At the r2SCAN meta-GGA level, amorphous SiO2/HfO2 with a mixed-oxide dipole layer (75% Zr, 25% Te) (remark: a learned potential made the glass) shows a threshold shift of -0.369 V, an added thickness of 2.91 Å and an energy per cation from its crystalline oxide of 0.220 eV.

According to r2SCAN meta-GGA, amorphous SiO2/HfO2 with a mixed-oxide dipole layer (50% Lu, 50% Ti) (remark: a learned potential made the glass) has a threshold shift of -0.128 V, an added thickness of 2.43 Å and an energy per cation from its crystalline oxide of 0.122 eV.

According to r2SCAN meta-GGA, amorphous SiO2/HfO2 with a mixed-oxide dipole layer (50% Ba, 50% Pa) (remark: a learned potential made the glass) has a threshold shift of -0.665 V, an added thickness of 3.21 Å and an energy per cation from its crystalline oxide of -0.834 eV.

At the r2SCAN meta-GGA level, amorphous SiO2/HfO2 with an oxide layer of 75% Pb and 25% Sr (remark: a learned potential made the glass) shows a threshold shift of -1.01 V, an added thickness of 2.92 Å and an energy per cation from its crystalline oxide of -0.568 eV.

According to r2SCAN meta-GGA, amorphous SiO2/HfO2 with a mixed-oxide dipole layer (50% Dy, 50% Ga) (remark: a learned potential made the glass) has a threshold shift of -0.204 V, an added thickness of 2.28 Å and an energy per cation from its crystalline oxide of 0.061 eV.

At the r2SCAN meta-GGA level, amorphous SiO2/HfO2 with a mixed-oxide dipole layer (75% Na, 25% La) (remark: a learned potential made the glass) shows a threshold shift of -1.35 V, an added thickness of 1.87 Å and an energy per cation from its crystalline oxide of -1.08 eV.

According to r2SCAN meta-GGA, amorphous SiO2/HfO2 with an oxide layer of 75% Al and 25% B (remark: a learned potential made the glass) has a threshold shift of 0.130 V, an added thickness of 2.00 Å and an energy per cation from its crystalline oxide of 0.375 eV.

At the r2SCAN meta-GGA level, amorphous SiO2/HfO2 with a mixed-oxide dipole layer (50% Ge, 50% Sn) (remark: a learned potential made the glass) shows a threshold shift of -0.096 V, an added thickness of 2.75 Å and an energy per cation from its crystalline oxide of 0.596 eV.

According to r2SCAN meta-GGA, amorphous SiO2/HfO2 with a mixed-oxide dipole layer (50% Nd, 50% Ra) (remark: a learned potential made the glass) has a threshold shift of -0.868 V, an added thickness of 3.25 Å and an energy per cation from its crystalline oxide of -0.786 eV.

According to r2SCAN meta-GGA, amorphous SiO2/HfO2 with a mixed-oxide dipole layer (50% Be, 50% Sc) (remark: a learned potential made the glass) has a threshold shift of -0.021 V, an added thickness of 1.67 Å and an energy per cation from its crystalline oxide of 0.336 eV.

According to r2SCAN meta-GGA, amorphous SiO2/HfO2 with a mixed-oxide dipole layer (50% Sr, 50% Ti) (remark: a learned potential made the glass) has a threshold shift of -0.597 V, an added thickness of 2.48 Å and an energy per cation from its crystalline oxide of -0.657 eV.

According to r2SCAN meta-GGA, amorphous SiO2/HfO2 with a mixed-oxide dipole layer (50% Ba, 50% Be) (remark: a learned potential made the glass) has a threshold shift of -0.829 V, an added thickness of 2.07 Å and an energy per cation from its crystalline oxide of -0.768 eV.

According to r2SCAN meta-GGA, amorphous SiO2/HfO2 with an oxide layer of 50% B and 50% La (remark: a learned potential made the glass) has a threshold shift of -0.439 V, an added thickness of 2.54 Å and an energy per cation from its crystalline oxide of -0.340 eV.

According to r2SCAN meta-GGA, amorphous SiO2/HfO2 with a mixed-oxide dipole layer (75% Sc, 25% Mg) (remark: a learned potential made the glass) has a threshold shift of -0.183 V, an added thickness of 1.97 Å and an energy per cation from its crystalline oxide of 0.240 eV.

At the r2SCAN meta-GGA level, amorphous SiO2/HfO2 with a mixed-oxide dipole layer (50% Al, 50% Eu) (remark: a learned potential made the glass) shows a threshold shift of -0.202 V, an added thickness of 2.31 Å and an energy per cation from its crystalline oxide of 0.016 eV.

At the r2SCAN meta-GGA level, amorphous SiO2/HfO2 with a mixed-oxide dipole layer (75% Bi, 25% B) (remark: a learned potential made the glass) shows a threshold shift of -0.734 V, an added thickness of 2.88 Å and an energy per cation from its crystalline oxide of -0.314 eV.